Relaxed structures from a DFT study of In on Si's site next to In on Si's site in Si (Fd-3m)

They can include metastable forms and reference structures, such as a clean host or a free molecule. Learned potentials proposed many of the starting structures, and made any amorphous part.

A periodic cell (In2Si254, charge -1, net moment 1 μB), relaxed in DD-r2SCAN (8.5% exact exchange):
256
Lattice="-10.8755 10.8755 10.8755 10.8755 -10.8755 10.8755 10.8755 10.8755 -10.8755" pbc="T T T"
Si 9.516 9.518 -9.517
Si 10.885 8.168 -8.158
Si 9.529 6.813 -6.799
Si 8.143 8.159 -5.454
Si 5.44 5.442 -5.434
Si 8.156 13.59 -5.439
Si 5.437 16.278 -5.404
Si 9.519 4.079 -4.077
Si 6.795 6.801 -4.078
Si 12.232 6.794 -4.083
Si 9.491 9.517 -4.103
Si 6.781 12.233 -4.091
Si 4.077 14.929 -4.053
Si 4.077 4.107 -4.049
Si 10.842 8.157 -2.754
Si 5.44 2.722 -2.714
Si 16.315 2.722 -2.719
Si 8.153 5.437 -2.719
Si 13.595 5.409 -2.748
Si 2.719 5.457 -2.699
Si 5.436 8.159 -2.716
Si 2.717 10.873 -2.718
Si 8.131 10.875 -2.743
Si 5.435 13.578 -2.705
Si 2.719 16.289 -2.694
Si 4.077 1.361 -1.361
Si 14.955 1.362 -1.36
Si 6.795 4.078 -1.355
Si 12.232 4.074 -1.363
Si 9.512 6.794 -1.362
Si 14.924 6.771 -1.386
Si 6.796 9.516 -1.36
Si 12.185 9.511 -1.405
Si 9.48 12.235 -1.392
Si 6.793 14.954 -1.357
Si 9.529 1.358 -1.343
Si 4.077 6.81 -1.347
Si 4.077 12.224 -1.349
Si 1.361 14.94 -1.343
Si 13.448 8.054 -0.103
Si 10.885 -0.001 0.011
Si 16.306 0.002 0.007
Si 2.717 2.72 -0.002
Si 8.143 2.703 0.002
Si 13.595 2.72 -0.001
Si 5.436 5.44 0.003
Si 10.842 5.402 0
Si 2.716 8.163 0.007
Si 8.157 8.156 0
Si 5.439 10.872 0.005
Si 10.829 10.881 -0.049
Si 2.72 13.585 0.011
Si 0.016 16.327 0.002
Si 4.076 -1.358 1.36
Si 9.516 -1.361 1.362
Si 14.951 -1.36 1.362
Si 6.787 1.349 1.361
Si 1.365 1.353 1.358
Si 12.239 1.361 1.363
Si 17.673 1.362 1.358
Si -1.34 4.059 1.36
Si 4.075 4.078 1.359
Si 9.491 4.054 1.36
Si 14.952 4.079 1.361
Si 1.356 6.796 1.358
Si 6.796 6.797 1.36
Si 12.185 6.751 1.354
Si -1.361 9.517 1.361
Si 4.078 9.518 1.362
Si 9.517 9.516 1.36
Si 1.357 12.23 1.363
Si 6.798 12.236 1.361
Si -1.335 14.979 1.36
Si 4.079 14.953 1.362
Si 1.37 17.683 1.361
Si 5.431 -2.712 2.721
Si 10.874 -2.721 2.721
Si 2.72 -0.002 2.719
Si 8.155 -0.002 2.72
Si 13.596 0 2.717
Si 19.031 0.001 2.717
Si 0.012 2.707 2.718
Si 5.426 2.709 2.718
Si 10.874 2.718 2.719
Si 16.314 2.72 2.718
Si -2.69 5.409 2.718
Si 2.717 5.439 2.717
Si 8.131 5.413 2.719
Si 13.594 5.439 2.719
Si 10.829 8.107 2.724
Si -0.002 8.155 2.718
Si 5.439 8.162 2.716
Si -2.721 10.875 2.719
Si 2.718 10.874 2.717
Si 8.157 10.875 2.718
Si 0 13.595 2.719
Si 5.44 13.595 2.721
Si -2.695 16.338 2.719
Si 2.721 16.314 2.72
Si 4.079 -4.079 4.081
Si 9.515 -4.082 4.081
Si 14.952 -4.08 4.08
Si 1.364 -1.356 4.081
Si 6.798 -1.361 4.081
Si 12.241 -1.361 4.072
Si 17.662 -1.358 4.068
Si -1.358 1.357 4.077
Si 4.074 1.355 4.081
Si 9.518 1.358 4.076
Si 14.95 1.361 4.074
Si -4.075 4.074 4.081
Si 1.361 4.076 4.077
Si 6.781 4.065 4.077
Si 12.234 4.08 4.079
Si -1.355 6.794 4.081
Si 4.077 6.807 4.068
Si 9.48 6.764 4.079
Si 14.959 6.751 4.128
Si -4.033 9.511 4.128
Si 1.357 9.52 4.074
Si 6.798 9.517 4.08
Si -1.361 12.235 4.079
Si 4.08 12.228 4.072
Si -4.046 14.989 4.079
Si 1.36 14.952 4.076
Si 12.131 9.37 4.182
Si 5.44 -5.438 5.441
Si 2.719 -2.72 5.439
Si 8.157 -2.722 5.441
Si 13.592 -2.721 5.439
Si -0.001 0 5.437
Si 5.438 -0.001 5.439
Si 10.887 -0.001 5.426
Si 16.302 -0.001 5.428
Si 2.718 2.72 5.437
Si 8.156 2.717 5.434
Si 13.594 2.718 5.439
Si 0.004 5.438 5.436
Si 10.872 5.434 5.441
Si 5.435 5.451 5.422
Si 2.72 8.168 5.428
Si 8.152 8.154 5.442
Si 0 10.876 5.439
Si 5.44 10.877 5.439
Si -2.716 13.598 5.441
Si 2.719 13.582 5.426
Si 0.001 16.313 5.434
Si 13.589 8.107 5.484
Si -2.684 8.157 5.471
Si 10.849 10.846 5.464
Si -5.389 10.881 5.484
Si 6.79 -4.071 6.809
Si 12.232 -4.082 6.798
Si 4.077 -1.358 6.799
Si 9.535 -1.359 6.778
Si 14.951 -1.361 6.797
Si 1.359 1.36 6.799
Si 6.8 1.362 6.793
Si 12.237 1.358 6.795
Si -1.361 4.079 6.794
Si 4.077 4.103 6.773
Si 9.515 4.075 6.798
Si -4.076 6.794 6.801
Si 1.361 6.813 6.784
Si 6.793 6.799 6.797
Si 12.234 6.764 6.833
Si -6.798 9.516 6.796
Si -1.335 9.517 6.822
Si 4.079 9.518 6.797
Si 9.486 9.517 6.827
Si -4.046 12.235 6.833
Si 1.36 12.233 6.795
Si 6.8 12.238 6.798
Si 4.078 14.934 6.778
Si 8.185 -0.001 8.128
Si 5.437 2.752 8.121
Si 2.719 5.463 8.132
Si 8.155 -5.436 8.158
Si 5.428 -2.71 8.173
Si 10.872 -2.722 8.156
Si 2.719 0 8.158
Si -0.004 2.722 8.153
Si 10.879 2.717 8.157
Si -2.719 5.437 8.16
Si 8.157 5.441 8.156
Si -5.438 8.156 8.156
Si 0.016 8.159 8.17
Si 5.435 8.158 8.159
Si 10.871 8.154 8.161
Si -8.156 10.875 8.156
Si -2.695 10.875 8.182
Si 2.721 10.877 8.158
Si 8.136 10.875 8.177
Si 0.001 13.59 8.157
Si 9.515 -9.513 9.513
Si 6.79 -6.786 9.523
Si 12.232 -6.797 9.513
Si 9.504 -4.071 9.523
Si 12.232 -1.361 9.515
Si 6.823 -1.33 9.49
Si 4.083 1.409 9.47
Si 9.52 1.362 9.513
Si 1.359 4.114 9.483
Si 6.8 4.082 9.513
Si -6.798 6.797 9.517
Si -1.36 6.801 9.518
Si 4.078 6.798 9.516
Si 9.516 6.799 9.52
Si -4.078 9.516 9.517
Si 1.37 9.517 9.526
Si 6.784 9.517 9.529
Si 5.54 0.146 10.773
Si 2.713 2.765 10.826
Si 10.874 -10.874 10.873
Si 8.157 -8.153 10.873
Si 5.428 -5.422 10.885
Si 10.872 -5.438 10.873
Si 8.14 -2.71 10.885
Si 10.874 -0.001 10.875
Si -2.724 2.723 10.873
Si 8.192 2.752 10.876
Si -5.441 5.44 10.877
Si -0.004 5.442 10.873
Si 5.437 5.437 10.876
Si -8.154 8.162 10.874
Si -2.722 8.159 10.877
Si 2.722 8.155 10.881
Si 8.154 8.158 10.878
Si -5.443 10.872 10.874
In 4.203 -1.484 12.11
Si 1.256 1.463 12.089
Si 6.842 1.409 12.23
Si -1.389 4.108 12.236
Si 4.078 4.077 12.236
Si -4.091 6.81 12.236
Si 1.358 6.796 12.236
Si 6.797 6.798 12.235
Si 6.823 -4.105 12.265
Si -0.027 2.745 13.565
Si 5.487 2.765 13.6
Si 2.719 5.437 13.594
Si -2.739 5.457 13.595
Si 5.432 8.155 13.591
Si 5.54 -2.822 13.741
In 2.593 0.125 13.719
Si -1.344 1.35 14.945
Si 1.368 4.062 14.945
Si -4.076 4.079 14.957
Si 4.224 1.463 15.057
Si -2.708 2.712 16.307
Si 2.748 2.745 16.34
Si 0.006 5.427 16.307
Si 1.368 1.35 17.657
Si -1.359 4.077 17.672
Si 0.006 2.712 19.021
Si 1.358 -1.359 20.391

A periodic cell (In2Si254), relaxed in r2SCAN:
256
Lattice="-10.8885 10.8885 10.8885 10.8885 -10.8885 10.8885 10.8885 10.8885 -10.8885" pbc="T T T"
Si 9.527 9.53 -9.529
Si 10.898 8.178 -8.169
Si 9.542 6.824 -6.807
Si 6.806 14.963 -6.802
Si 8.15 8.168 -5.463
Si 5.447 5.452 -5.442
Si 10.886 10.888 -5.448
Si 8.166 13.605 -5.446
Si 5.448 16.288 -5.403
Si 4.089 4.102 -4.065
Si 9.532 4.085 -4.081
Si 6.803 6.811 -4.083
Si 12.244 6.803 -4.092
Si 9.498 9.53 -4.113
Si 6.785 12.248 -4.099
Si 4.08 14.942 -4.055
Si 10.845 8.161 -2.767
Si 8.136 10.886 -2.751
Si 5.447 2.724 -2.714
Si 16.335 2.727 -2.721
Si 8.16 5.442 -2.725
Si 13.602 5.425 -2.741
Si 2.719 5.454 -2.712
Si 5.44 8.168 -2.721
Si 2.72 10.885 -2.721
Si 5.441 13.592 -2.707
Si 2.723 16.304 -2.693
Si 4.081 1.363 -1.36
Si 14.974 1.362 -1.363
Si 6.803 4.084 -1.355
Si 12.244 4.075 -1.364
Si 4.081 6.811 -1.356
Si 9.519 6.8 -1.366
Si 14.942 6.793 -1.374
Si 6.8 9.527 -1.363
Si 12.184 9.529 -1.426
Si 4.08 12.237 -1.351
Si 9.481 12.254 -1.403
Si 6.798 14.972 -1.36
Si 4.082 17.692 -1.357
Si 9.542 1.359 -1.342
Si 1.361 14.956 -1.342
Si 13.417 8.073 -0.093
Si 10.823 10.887 -0.065
Si 10.898 -0.002 0.012
Si 16.329 0.002 0.002
Si 2.718 2.724 -0.002
Si 8.15 2.703 0.001
Si 13.61 2.72 -0.002
Si 5.44 5.445 0.001
Si 10.845 5.399 -0.005
Si 2.719 8.169 0.002
Si 8.161 8.163 -0.004
Si 0 10.887 -0.002
Si 5.443 10.884 0.005
Si 2.723 13.6 0.012
Si 8.157 13.613 -0.004
Si 0.018 16.348 0.001
Si 5.441 16.334 0.003
Si 4.081 -1.361 1.361
Si 9.527 -1.362 1.364
Si 14.97 -1.361 1.361
Si 6.793 1.349 1.363
Si 1.362 1.358 1.359
Si 12.253 1.361 1.365
Si 17.694 1.362 1.358
Si -1.352 4.073 1.359
Si 4.079 4.082 1.36
Si 9.498 4.054 1.363
Si 14.968 4.079 1.363
Si 12.184 6.741 1.363
Si 1.358 6.803 1.358
Si 6.8 6.804 1.361
Si -1.359 9.53 1.363
Si 4.081 9.528 1.361
Si 9.519 9.525 1.359
Si 1.359 12.244 1.365
Si 6.802 12.251 1.362
Si -1.333 15 1.363
Si 4.083 14.97 1.364
Si 1.372 17.704 1.363
Si 5.44 -2.72 2.724
Si 10.885 -2.724 2.725
Si 2.721 -0.001 2.721
Si 8.164 -0.003 2.723
Si 13.61 -0.001 2.721
Si 19.053 0.001 2.719
Si 0.004 2.716 2.721
Si 5.431 2.711 2.72
Si 10.886 2.718 2.722
Si 16.333 2.72 2.721
Si -2.705 5.425 2.729
Si 2.72 5.445 2.719
Si 8.136 5.415 2.72
Si 13.608 5.437 2.724
Si 10.823 8.101 2.72
Si 0 8.164 2.721
Si 5.443 8.171 2.717
Si -2.716 10.89 2.724
Si 2.721 10.888 2.721
Si 8.162 10.886 2.72
Si 0.003 13.612 2.722
Si 5.444 13.612 2.725
Si 2.724 16.333 2.723
Si -2.695 16.362 2.72
Si 4.085 -4.085 4.084
Si 9.527 -4.088 4.086
Si 14.969 -4.082 4.085
Si 1.365 -1.357 4.083
Si 6.806 -1.365 4.084
Si 12.251 -1.363 4.08
Si 17.682 -1.359 4.071
Si -1.361 1.359 4.08
Si 4.077 1.356 4.083
Si 9.527 1.358 4.081
Si 14.966 1.361 4.078
Si 1.361 4.082 4.08
Si 6.785 4.067 4.081
Si 12.245 4.079 4.086
Si 14.969 6.741 4.148
Si -1.354 6.803 4.087
Si 4.08 6.816 4.071
Si 9.481 6.763 4.088
Si -4.02 9.529 4.148
Si 1.359 9.532 4.078
Si 6.802 9.528 4.085
Si 4.084 12.247 4.08
Si -1.358 12.253 4.086
Si -4.043 15.016 4.088
Si 1.363 14.97 4.081
Si 12.155 9.335 4.176
Si 5.446 -5.443 5.449
Si 2.722 -2.724 5.442
Si 8.164 -2.726 5.449
Si 13.606 -2.724 5.446
Si 5.445 -0.001 5.442
Si 10.893 -0.001 5.438
Si 16.319 -0.002 5.433
Si 2.721 2.723 5.44
Si 8.166 2.72 5.438
Si 13.609 2.718 5.446
Si 0.005 5.443 5.443
Si 10.883 5.437 5.449
Si 5.441 5.46 5.425
Si 2.723 8.178 5.433
Si 8.157 8.162 5.446
Si 0.003 10.888 5.446
Si 5.444 10.892 5.446
Si -2.716 13.615 5.449
Si 2.722 13.605 5.438
Si 0 16.332 5.438
Si 13.611 8.101 5.508
Si -2.679 8.161 5.486
Si -5.381 10.887 5.508
Si 10.875 10.86 5.456
Si 6.797 -4.076 6.819
Si 12.245 -4.088 6.804
Si 4.08 -1.359 6.802
Si 9.536 -1.363 6.795
Si 14.967 -1.362 6.804
Si 1.356 1.364 6.801
Si 6.806 1.365 6.797
Si 12.25 1.358 6.804
Si -1.365 4.085 6.8
Si 4.08 4.112 6.776
Si 9.524 4.077 6.807
Si -4.08 6.8 6.812
Si 1.361 6.824 6.79
Si 6.798 6.806 6.806
Si 12.243 6.763 6.85
Si -6.805 9.525 6.812
Si -1.333 9.53 6.834
Si 4.083 9.53 6.804
Si 9.508 9.52 6.824
Si 1.363 12.248 6.804
Si -4.043 12.254 6.85
Si 6.809 12.253 6.804
Si 4.083 14.961 6.795
Si 8.184 0.007 8.148
Si 5.448 2.764 8.121
Si 2.723 5.473 8.138
Si 8.163 -5.442 8.168
Si 5.429 -2.708 8.183
Si 10.882 -2.726 8.167
Si 2.719 0.001 8.159
Si -0.006 2.727 8.159
Si 10.893 2.72 8.165
Si -2.721 5.442 8.172
Si 8.167 5.45 8.164
Si -5.442 8.163 8.17
Si 0.018 8.168 8.182
Si 5.441 8.169 8.167
Si 10.885 8.162 8.175
Si -8.165 10.886 8.17
Si -2.695 10.886 8.196
Si 2.724 10.889 8.167
Si 8.155 10.89 8.176
Si 0 13.605 8.165
Si 9.527 -9.524 9.522
Si 6.797 -6.792 9.535
Si 12.245 -6.807 9.522
Si 9.513 -4.076 9.535
Si 12.247 -1.365 9.525
Si 6.816 -1.333 9.515
Si 4.08 1.426 9.463
Si 9.535 1.365 9.525
Si 1.355 4.128 9.485
Si 6.809 4.09 9.523
Si -1.363 6.811 9.529
Si 4.082 6.809 9.526
Si 9.525 6.807 9.533
Si -9.53 9.528 9.529
Si -4.083 9.527 9.531
Si 1.372 9.529 9.538
Si 6.798 9.528 9.533
Si 5.536 0.192 10.795
Si 2.723 2.786 10.824
Si 10.885 -10.885 10.887
Si 8.164 -8.162 10.885
Si 5.429 -5.428 10.902
Si 10.882 -5.443 10.885
Si 8.148 -2.708 10.902
Si 8.21 2.764 10.883
Si 5.446 5.448 10.885
Si -0.004 5.452 10.884
Si -8.163 8.171 10.888
Si -2.724 8.168 10.891
Si 2.725 8.166 10.893
Si 8.164 8.169 10.89
Si -5.451 10.884 10.888
In 4.265 -1.544 12.067
Si 1.267 1.454 12.057
Si -1.381 4.102 12.242
Si 4.084 4.09 12.248
Si 6.806 6.809 12.249
Si 6.816 -4.096 12.278
Si 6.868 1.426 12.251
Si -4.09 6.811 12.25
Si 1.358 6.807 12.25
Si -0.014 2.734 13.582
Si 5.508 2.786 13.609
Si 2.723 5.448 13.608
Si -2.734 5.454 13.612
Si 5.438 8.166 13.606
Si 5.536 -2.815 13.802
In 2.538 0.183 13.793
Si -1.345 1.347 14.957
Si -4.08 4.082 14.975
Si 1.374 4.066 14.957
Si 4.274 1.454 15.064
Si -2.71 2.715 16.325
Si 2.749 2.734 16.345
Si 0.006 5.431 16.325
Si 1.374 1.347 17.677
Si -1.36 4.081 17.691
Si 0.006 2.715 19.041

A periodic cell (In2Si254, charge -1, net moment 1 μB), relaxed in r2SCAN:
256
Lattice="-10.8885 10.8885 10.8885 10.8885 -10.8885 10.8885 10.8885 10.8885 -10.8885" pbc="T T T"
Si 9.528 9.53 -9.528
Si 10.898 8.177 -8.167
Si 9.54 6.822 -6.807
Si 8.152 8.168 -5.46
Si 5.446 5.449 -5.44
Si 8.166 13.607 -5.446
Si 5.444 16.297 -5.41
Si 4.082 4.112 -4.054
Si 9.53 4.084 -4.082
Si 6.803 6.809 -4.083
Si 12.246 6.802 -4.087
Si 9.502 9.528 -4.108
Si 6.788 12.248 -4.096
Si 4.082 14.947 -4.058
Si 13.611 5.415 -2.751
Si 10.854 8.167 -2.758
Si 5.446 2.726 -2.717
Si 16.335 2.725 -2.722
Si 8.162 5.443 -2.723
Si 2.722 5.464 -2.702
Si 5.442 8.169 -2.72
Si 2.72 10.886 -2.721
Si 8.141 10.888 -2.747
Si 5.442 13.594 -2.708
Si 2.722 16.308 -2.697
Si 4.082 1.362 -1.362
Si 14.973 1.363 -1.362
Si 6.803 4.083 -1.357
Si 12.246 4.079 -1.364
Si 9.523 6.802 -1.364
Si 14.942 6.779 -1.387
Si 6.804 9.527 -1.361
Si 12.199 9.522 -1.407
Si 4.081 12.239 -1.351
Si 9.491 12.249 -1.394
Si 6.801 14.971 -1.359
Si 9.54 1.359 -1.345
Si 4.082 6.818 -1.348
Si 1.362 14.958 -1.344
Si 13.464 8.063 -0.103
Si 10.898 -0.001 0.011
Si 16.325 0.002 0.007
Si 2.72 2.723 -0.002
Si 8.152 2.706 0.002
Si 13.611 2.723 -0.001
Si 5.442 5.446 0.003
Si 10.854 5.409 0
Si 2.72 8.173 0.007
Si 8.167 8.166 0
Si 5.446 10.885 0.005
Si 10.842 10.894 -0.049
Si 2.723 13.601 0.011
Si 0.016 16.346 0.002
Si 4.081 -1.359 1.361
Si 9.528 -1.362 1.364
Si 14.969 -1.361 1.363
Si 1.367 1.354 1.359
Si 6.795 1.35 1.363
Si 12.254 1.363 1.365
Si 17.694 1.363 1.36
Si -1.342 4.063 1.362
Si 4.08 4.082 1.36
Si 9.502 4.058 1.362
Si 14.97 4.084 1.362
Si 1.358 6.804 1.36
Si 6.804 6.805 1.361
Si 12.199 6.759 1.356
Si -1.363 9.528 1.362
Si 4.083 9.529 1.363
Si 9.528 9.528 1.362
Si 1.359 12.245 1.365
Si 6.806 12.251 1.362
Si -1.337 14.997 1.362
Si 4.084 14.971 1.364
Si 1.371 17.704 1.363
Si 5.437 -2.715 2.724
Si 10.887 -2.724 2.724
Si 2.724 -0.002 2.723
Si 8.165 -0.002 2.723
Si 13.612 0 2.72
Si 19.053 0.001 2.72
Si 0.012 2.71 2.722
Si 5.433 2.712 2.721
Si 10.887 2.721 2.723
Si 16.333 2.723 2.722
Si -2.693 5.415 2.721
Si 2.72 5.445 2.72
Si 8.141 5.419 2.722
Si 13.61 5.446 2.722
Si 10.842 8.117 2.728
Si -0.002 8.165 2.722
Si 5.446 8.171 2.719
Si -2.724 10.888 2.722
Si 2.721 10.887 2.72
Si 8.167 10.887 2.721
Si 0 13.611 2.723
Si 5.446 13.611 2.724
Si 2.724 16.334 2.723
Si -2.698 16.358 2.722
Si 4.084 -4.084 4.086
Si 9.526 -4.087 4.086
Si 14.97 -4.085 4.085
Si 1.365 -1.357 4.085
Si 6.806 -1.363 4.086
Si 12.256 -1.363 4.077
Si 17.683 -1.36 4.073
Si -1.359 1.359 4.082
Si 4.079 1.356 4.085
Si 9.529 1.36 4.081
Si 14.967 1.363 4.079
Si -4.08 4.079 4.086
Si 1.363 4.081 4.082
Si 6.788 4.07 4.082
Si 12.249 4.084 4.084
Si -1.357 6.802 4.086
Si 4.081 6.815 4.073
Si 9.491 6.772 4.083
Si 14.976 6.759 4.133
Si -4.038 9.522 4.133
Si 1.359 9.531 4.079
Si 6.806 9.528 4.085
Si -1.363 12.25 4.084
Si 4.085 12.243 4.077
Si -4.05 15.007 4.083
Si 1.362 14.97 4.081
Si 12.145 9.381 4.187
Si 5.446 -5.445 5.448
Si 2.722 -2.723 5.446
Si 8.166 -2.725 5.448
Si 13.608 -2.725 5.445
Si -0.001 0 5.444
Si 5.445 -0.001 5.446
Si 10.9 -0.001 5.432
Si 16.321 -0.001 5.435
Si 2.721 2.723 5.444
Si 8.166 2.72 5.44
Si 13.61 2.721 5.445
Si 0.004 5.444 5.443
Si 10.885 5.441 5.448
Si 5.442 5.458 5.428
Si 2.723 8.177 5.435
Si 8.161 8.164 5.448
Si 0 10.889 5.445
Si 5.446 10.89 5.445
Si -2.719 13.614 5.448
Si 2.722 13.598 5.432
Si 0.001 16.333 5.44
Si 13.605 8.117 5.49
Si -2.687 8.166 5.478
Si -5.395 10.894 5.49
Si 10.862 10.859 5.471
Si 6.798 -4.076 6.817
Si 12.246 -4.087 6.806
Si 4.082 -1.36 6.807
Si 9.547 -1.361 6.786
Si 14.969 -1.362 6.805
Si 1.36 1.361 6.807
Si 6.808 1.364 6.801
Si 12.251 1.36 6.803
Si -1.362 4.084 6.802
Si 4.082 4.108 6.781
Si 9.526 4.08 6.806
Si -4.081 6.802 6.809
Si 1.362 6.822 6.792
Si 6.801 6.807 6.805
Si 12.249 6.772 6.841
Si -6.806 9.528 6.804
Si -1.337 9.528 6.83
Si 4.084 9.53 6.805
Si 9.498 9.528 6.835
Si -4.05 12.249 6.841
Si 1.362 12.247 6.803
Si 6.808 12.252 6.806
Si 4.082 14.952 6.786
Si 8.195 -0.001 8.137
Si 5.444 2.756 8.131
Si 2.722 5.469 8.142
Si 8.164 -5.443 8.168
Si 5.434 -2.713 8.183
Si 10.885 -2.725 8.166
Si 2.722 0 8.168
Si -0.004 2.725 8.163
Si 10.892 2.72 8.167
Si -2.722 5.443 8.17
Si 8.167 5.448 8.166
Si -5.445 8.166 8.165
Si 0.016 8.168 8.18
Si 5.441 8.168 8.169
Si 10.884 8.164 8.171
Si -8.166 10.887 8.166
Si -2.698 10.888 8.192
Si 2.724 10.89 8.167
Si 8.146 10.888 8.186
Si 0.001 13.607 8.167
Si 9.526 -9.525 9.524
Si 6.798 -6.794 9.535
Si 12.246 -6.805 9.524
Si 9.516 -4.076 9.535
Si 12.247 -1.363 9.527
Si 6.831 -1.332 9.501
Si 4.088 1.411 9.482
Si 9.531 1.364 9.524
Si 1.361 4.119 9.494
Si 6.808 4.087 9.525
Si -6.806 6.805 9.529
Si -1.361 6.809 9.529
Si 4.083 6.806 9.527
Si 9.527 6.807 9.532
Si -4.083 9.527 9.529
Si 1.371 9.529 9.538
Si 6.792 9.528 9.54
Si 5.547 0.146 10.785
Si 2.716 2.768 10.839
Si 10.887 -10.887 10.886
Si 8.166 -8.163 10.886
Si 5.434 -5.428 10.898
Si 10.885 -5.445 10.886
Si 8.15 -2.713 10.898
Si 10.887 -0.001 10.888
Si -2.727 2.726 10.886
Si 8.202 2.756 10.889
Si -5.447 5.446 10.89
Si -0.004 5.449 10.886
Si 5.444 5.443 10.889
Si -8.163 8.171 10.887
Si -2.725 8.169 10.89
Si 2.725 8.164 10.894
Si 8.164 8.168 10.891
Si -5.45 10.885 10.887
In 4.206 -1.484 12.126
Si 1.257 1.465 12.103
Si 6.851 1.411 12.244
Si 6.805 6.806 12.25
Si 6.831 -4.11 12.279
Si -1.391 4.112 12.251
Si 4.082 4.082 12.25
Si -4.096 6.818 12.251
Si 1.359 6.804 12.251
Si -0.027 2.748 13.582
Si 5.493 2.768 13.616
Si 2.723 5.443 13.61
Si -2.742 5.464 13.611
Si 5.439 8.164 13.607
In 2.598 0.124 13.734
Si 5.547 -2.826 13.757
Si -1.346 1.352 14.963
Si -4.08 4.084 14.975
Si 1.37 4.067 14.963
Si 4.229 1.465 15.076
Si -2.712 2.715 16.326
Si 0.006 5.433 16.326
Si 2.751 2.748 16.359
Si 1.37 1.352 17.678
Si -1.36 4.082 17.693
Si 0.006 2.715 19.044
Si 1.359 -1.36 20.415
